First-principles data

| Compound | Symmetry | Method | Result |
|---|---|---|---|
| TaCu3 | P4/mmm | LDA (VWN) | DOS within ~0.4 eV of E_F 1.358 states/eV per atom |
| BaCo2O6 | P-31m | PBEsol+SOC | DOS within ~0.4 eV of E_F 0.543 states/eV per atom; largest atomic spin magnetic moment 1.109 μ_B; highest atom-resolved orbital moment m_L in absolute value 0.021 μ_B |
| Ca2LaAlO | P4/mmm | TM | DOS within ~0.4 eV of E_F 0.341 states/eV per atom |
| NbAl5 | P6322 | WC | DOS within ~0.4 eV of E_F 0.575 states/eV per atom |